Computed values

Q: What does r2SCAN+rVV10 shifted to the HSE06 gap give for triclinic (C8H14N2)Br2 in P-1, No. 2?
A: The principal refractive index at 589 nm (35° from a) is 1.65, the RI at 589 nm (vibration direction 17° from b) is 1.86 and the principal refractive index at 589 nm (axis inclined 31° to c) is 1.91.

Task: estimate the r2SCAN meta-GGA result for Pd2Pt4In2B in I4/mmm.
Answer: lightness (L*) 82, CIELAB red-green coordinate a* 1, b* coordinate in CIELAB colour space 4 and chroma (C*_ab) 4